Simulation summary

Q: What does r²SCAN give for a neutral Pd-site vacancy in HfPd2Cu [P4/mmm] (32 atoms per supercell)?
A: The mean density of states in a window of roughly ±0.4 eV centred on EF is 0.328 states/eV per atom.

Q: What does r²SCAN-L give for Zr at the La position in La2RuNi3 [R-3m] (1/8 substitution)?
A: The mean density of states in a window of roughly ±0.4 eV centred on EF is 0.806 states/eV per atom.

Q: What does HSE03 give for a neutral H interstitial in Sc8As3Te4S [R-3m] (32 atoms per supercell)?
A: The mean density of states in a window of roughly ±0.4 eV centred on EF is 0.365 states/eV per atom.

Q: What does r²SCAN+rVV10 give for Mn at the Cu position in CoAg2Cu [Pmm2] (dopant: Mn, 12.5%) (remark: doubtful: the cells may be in different spin or electronic states, so their differences needn't come from the stated change)?
A: The mean density of states in a window of roughly ±0.4 eV centred on EF is 0.408 states/eV per atom, the spin polarisation of the electronic states near the Fermi level is -30.76 % and the net μ_spin per cell is 19.53 μ_B.

Task: estimate the r²SCAN result for a neutral Zn-site vacancy in Ba3Zn2Sn2 [C2/m] (28 atoms per supercell).
Answer: mean density of states in a window of roughly ±0.4 eV centred on EF 0.558 states/eV per atom

Q: What does HSE06 give for Hf at the Au position in TiAu4 [I4/m] (dopant: Hf, 6.25%)?
A: The mean density of states in a window of roughly ±0.4 eV centred on EF is 0.448 states/eV per atom.

Q: What does r²SCAN+D3(BJ) give for Ti5Ta2Pd [Fmm2]?
A: The mean density of states in a window of roughly ±0.4 eV centred on EF is 1.240 states/eV per atom.

Task: estimate the PBEsol result for Fe at the vanadium position in VW3Cr4 [P4/mmm] (1/4 substitution).
Answer: mean density of states in a window of roughly ±0.4 eV centred on EF 0.663 states/eV per atom, spin polarisation of the electronic states near the Fermi level 10.21 %, net μ_spin per cell 1.551 μ_B and maximum local spin moment 1.551 μ_B

Task: estimate the PBEsol result for BaCaNi2Si2 [P4mm].
Answer: mean density of states in a window of roughly ±0.4 eV centred on EF 0.724 states/eV per atom

Task: estimate the r²SCAN+D3(BJ) result for a neutral Te-site vacancy in ZrSnS2Te2 [P-3m1] (24 atoms per supercell).
Answer: mean density of states in a window of roughly ±0.4 eV centred on EF 0.389 states/eV per atom

Q: What does r²SCAN give for AuAg15In4 [P4/mmm]?
A: The mean density of states in a window of roughly ±0.4 eV centred on EF is 0.291 states/eV per atom.

Q: What does r²SCAN give for Zr at the Y position (next to 12 Si) in Y2PtSi3 [P6/mmm] (1/8 substitution)?
A: The mean density of states in a window of roughly ±0.4 eV centred on EF is 0.293 states/eV per atom.

Task: estimate the MS-B86bl result for neutral Sn on the Pt site (8-fold site) in Pt2Ni3Sn4 [P3m1] (36 atoms per supercell).
Answer: mean density of states in a window of roughly ±0.4 eV centred on EF 0.447 states/eV per atom

Q: What does MGGAC give for W at the Zr position in Sc3Zr3FeBi2 [P-62m] (dopant: W, 16.7%) (remark: doubtful: the cells may differ in a second way, such as a distortion that only some of them made, so their differences needn't come from the stated change)?
A: The mean density of states in a window of roughly ±0.4 eV centred on EF is 0.794 states/eV per atom.

Task: estimate the PBEsol result for ordered Ba0.5Ca0.5GaSi [P6_3/mmc].
Answer: mean density of states in a window of roughly ±0.4 eV centred on EF 0.370 states/eV per atom

Task: estimate the r²SCAN+SOC result for Nb3Ir [Pm-3n].
Answer: mean density of states in a window of roughly ±0.4 eV centred on EF 0.665 states/eV per atom